We ran r²SCAN+rVV10 on the reaction [C9H15N2]* + Hf(NMe2)4 → NMe2* + [C9H15N2]Hf(NMe2)3* (Hf(NMe2)4 = tetrakis(dimethylamido)hafnium) at a full inhibitor layer of 1,3-diisopropylimidazol-2-ylidene (bound by IiPr → C9H15N2* + ½ H2; 1.3 per nm²) on bare W(110) (1.48 nm² cell) (remark: not checked against measurements; from a constrained structure, not a true saddle) and found that its transition-state energy (relative to the separated reactants) is 1.96 eV and its activation barrier (from the adsorbed state) is 3.07 eV.

When the complex formed by a F atom occupying a C lattice site and a C-site vacancy in 4H-CSi (P63mc) (4H polytype, charge +3, C1 symmetry, atom: the defect's F, with 2 Si as neighbours) is calculated with r2SCAN meta-GGA, the on-site force constant (stiffest axis, with all other atoms held) is 6.82 eV/Å², the on-site force constant (middle axis, with all other atoms held) is 4.67 eV/Å² and the on-site force constant (softest axis, with all other atoms held) is 2.87 eV/Å².

When the complex formed by a Sr atom occupying a Hf lattice site and H at an interstitial site in monoclinic HfO2 (P21/c) (N↑ − N↓ equivalent to 1 μB at q = 0 and 0 μB at q = -1) is calculated with r2SCAN meta-GGA (remark: one charge is never the lowest (negative U); this method missed its lab check), the transition level above valence band (0/-1) is 0.28 eV and the transition level below conduction band (0/-1) is 4.30 eV.

We ran optB88-vdW//r²SCAN+rVV10 on the reaction [C4H9O3P]H* + RuCp2 → [C4H9O3P]Ru(C5H5)* + CpH (RuCp2 = bis(cyclopentadienyl)ruthenium) at a full inhibitor layer of butylphosphonic acid (bound by BuPO3H2 + OH* → PC4H10O3* + H2O; 3.4 per nm²), less one molecule per cell, on amorphous SiO2 with 4.1 OH per nm² (1.45 nm² cell) (remark: not checked against measurements; one patch of a glass that a learned potential made; the slab has a lower form) and found that its transition-state energy (relative to the separated reactants) is 0.80 eV, its activation barrier (from the adsorbed state) is 2.07 eV, its reaction energy (from the separated reactants to the adsorbed products) is -0.42 eV and its reaction energy (from the separated reactants to the separated products) is 1.37 eV.

We ran rev-vdW-DF2//r²SCAN+rVV10 on the reaction Cl* + H* → HCl(g) (recombinative desorption) at neighbouring atoms of two dimers in one row (Si-Cl and Si-H) on otherwise H-covered Si(001)-2×1 at ε∥ = +1.5% (2.44 nm² surface cell) (remark: not checked against measurements) and found that its reaction energy (to the separated products) is 3.08 eV, its reaction energy (to the adsorbed products, before desorption) is 2.87 eV and its desorption energy of the gaseous product is 0.21 eV.

We ran rev-vdW-DF2 on an adlayer of CH3O on Al-terminated γ-TiAl(110) (1.37 nm² cell) and found that its work function (8.8 per nm²) is 2.60 eV and its mean Bader charge per adsorbate (8.8 per nm²) is -0.96 e.

We ran HSE06 on r²SCAN geometries on an In atom (bonded to 5 O; 3.74 Å from the defect) at an O vacancy holding one H (charge +1; as H on metal; the missing O was bonded to 3 Ga and 1 Zn; nearest metals Ga at 2.1 Å, Zn at 2.2 Å, Ga at 2.4 Å, Ga at 2.5 Å and Ga at 3.1 Å) in underdense amorphous InGaZnO4 of density 5.53 g/cm³ (remark: such values missed their lab check, which had only other elements; a learned potential made the glass; the structure isn't a minimum in HSE06) and found that its quadrupole coupling C_Q of ¹¹⁵In is 255 MHz.

We ran DD-PBE0 on the N_O defect in a-Ga-Zn-O (Ga/Zn = 1/1) (at the oxygen site bound to gallium at 1.83 and 1.84 Å and to zinc at 1.98 Å before defect formation) (remark: a learned potential made the glass; not checked against measurements, and a related check on crystals missed; one site in one model) and found that its reaction energy of filling the O vacancy (negative if favourable) (from ½N2, charge 0 when empty and -1 when filled, Fermi level at the conduction band minimum) is -1.66 eV and its reaction energy of filling the O vacancy (negative if favourable) (from ½N2, charge +2 when empty and -1 when filled, Fermi level at the conduction band minimum) is -4.69 eV.

When a C atom (in C2H6N; bonded to 3 H and N; one of 2 alike) of the adsorbed product of the step SiMe3(NMe2) → SiMe3* + NMe2* on bare TiO2 anatase (101) surface (adsorbed at an areal density of 0.86/nm²) is calculated with r²SCAN on r²SCAN+rVV10 geometries (remark: the product may have lower forms), the Bader charge of C (ground state) is 0.38 e, the Bader charge of C (with the core hole, counting its charge) is -0.78 e, the adsorbate's gain of Bader electrons with the core hole (which overstates the charge transfer) is 0.26 and the range of the initial-state C 1s shifts over the like atoms (highest less lowest) is 0.24 eV.

We ran optB88-vdW//r²SCAN+rVV10 on the reaction Mo(CO)5* + H2 → Mo(CO)4(H2)* + CO on AlN(0001), with NH2 on three in four of the top Al atoms and NH3 on the rest, carrying the product of Mo(CO)6 → Mo(CO)5* + CO (1.00 nm² supercell) (remark: not checked against measurements; a lower path may exist; the ligand could probably leave far faster unaided; the polar slab has an unscreened field; the saddle may be that of another motion) and found that its activation barrier (from the adsorbed state) is 1.41 eV and its transition-state energy (relative to the separated reactants) is 1.30 eV.

When the etch step *NbCl + *Cl → NbCl2(g) (the Nb is an adatom, and takes Cl from the terrace) on Nb(110) with 0.8 Cl per nm² on its terrace (1.23 nm² cell) is calculated with transition-state theory on r²SCAN+rVV10 (remark: not checked against measurements; the products lie above the transition state), the log10 of the rate constant of crossing the barrier in s⁻¹ (25 °C) is 4.4, the log10 of the rate constant of crossing the barrier in s⁻¹ (250 °C) is 8.0 and the log10 of the rate constant of crossing the barrier in s⁻¹ (600 °C) is 9.9.

When Ca and Ti co-doped wurtzite Al0.67Sc0.33N (2.08% and 2.08% of cation sites, respectively) (σ = 0, monodomain, single SQS configuration, Al30Sc16TiCaN48) is calculated with r²SCAN+rVV10 (remark: not checked against measurements), the piezoelectric constant e33 is 2.63 C/m², the piezoelectric constant e31 is -0.70 C/m², the piezoelectric constant e15 is -0.25 C/m² and the piezoelectric constant e31,f of a clamped film is -2.48 C/m².